When MnO4Ti (I4_1md, No. 109) is calculated with r²SCAN+U, the theoretical smallest direct band-gap energy Eg,dir is 1.37 eV. Measurements on F2Xe (solid, I4/mmm) find a density of 4.3 g/cm³ (tetragonal). When F2Xe (P6_3/mmc, No. 194) is calculated with HSE06+D3, the theoretical smallest direct band-gap energy Eg,dir is 5.14 eV, the D_calc is 3.57 g/cc and the E_hull (compound itself excluded from the hull) is 29 meV/atom. When MoO12Sc6 (R-3, No. 148) is calculated with HSE06, the theoretical smallest direct band-gap energy Eg,dir is 3.93 eV. We ran HSE06 on half-Heusler NiSnTi and found that its theoretical smallest direct band-gap energy Eg,dir is 1.59 eV.